First-principles data

NbZrGe (I4/mmm, No. 139) / MACE-MPA-0 (machine-learned potential) / lowest optical phonon at the zone centre (negative if imaginary) 101.8 cm⁻¹
TiFe2NiO6 (R3, No. 146) / DFT-PBEsol / lowest optical phonon at the zone centre (negative if imaginary) 150.9 cm⁻¹
Pb3SnO6 (R3, No. 146) / optPBE-vdW / lowest optical phonon at the zone centre (negative if imaginary) 81.56 cm⁻¹
Al6AsSb5 (Pmm2) / DFT-PBEsol / lowest optical phonon at the zone centre (negative if imaginary) 47.82 cm⁻¹